Calculated properties

According to ωB97M-V/SMD//B3LYP-D4, the intermediate in the aqueous cleavage of the Ge-Ge bond of GeH(GeH3)2-GeH3 (a cluster model of germanium) by water (helped by H3PO4) (3 further explicit waters, etchant at 1 mol/L, direct path with no adduct; at this point: with the bond broken and a new group on the center) has an IAO atomic charge at the Ge centre of 0.52 e, a q_IAO(leaving Ge) of -0.32 e and a Wiberg bond order of the new Ge–O bond of 0.57.
At the ωB97M-V/SMD//B3LYP-D4 level, the second intermediate in the aqueous cleavage of the Ge-Ge bond of Ge(OH)3-GeH3 (a cluster model of germanium) by acid hydrolysis with H3O⁺ (3 further explicit waters, etchant at 1 mol/L, associative path; at this point: with the bond broken and a new group on the center) shows an IAO atomic charge at the Ge centre of 1.81 e and a q_IAO(leaving Ge) of -0.31 e.